crystal & system & functional & remark & Q$_{Bader}$ of O (ground state) [e] & Q$_{Bader}$ of O (final state, incl. core-hole charge) [e] \\
\hline
hydroxylated monoclinic ZrO$_2$(001) surface (7.5 bridging OH/nm²) & surface O atom (bonded to 2 Zr, and to Hf of the adsorbate; 0.2 Å below the adsorbate-free surface's top heavy atom) beside the adsorbed product of the step O-H* + O-Hf(NEtMe)3* → (O)2Hf(NEtMe)2* + HNEtMe (earlier: Hf(NEtMe)4 binds at O-H and loses NEtMe as HNEtMe), adsorption density 0.93 nm⁻² & r2SCAN on r2SCAN+rVV10 geometries & the product may have lower forms & -1.30 & -0.80 \\